DFT results

Calculations on orthorhombic Fe₅Li₃Na₂O₁₀ (#59) with r2SCAN+U+rVV10 yield a volume of 9.6 Å3/atom.

Calculations on ScZr2S (P42/n) with DFT (r2SCAN) yield a formation energy of -0.94 eV/atom.

Calculations on NiHf11O24 (P-1) with hybrid DFT (HSE06) yield a calculated bandgap of 2.09 eV.

With DFT (r2SCAN), we obtain for orthorhombic RuAlHg₇Ag₁₆Si₇O₃₂ (#35) (remark: the magnetic order is undecided) a largest atom-resolved magnetic moment of 1.75 μ_B, a μ_0M of 0.04 T and a magnetic energy difference ΔE = E_other − E_FM (lowest-energy other order) of -1 meV per magnetic atom.